Computed values

SrCaMg₈Ge₆ (space group I4/mmm, #139) / vdW-DF3-opt1 (remark: doubtful: it includes the strain energy of another functional's geometry) / enthalpy of mixing ΔH_mix from the P4/mmm end members SrMg₄Ge₃ and CaMg₄Ge₃: 1.104 meV atom⁻¹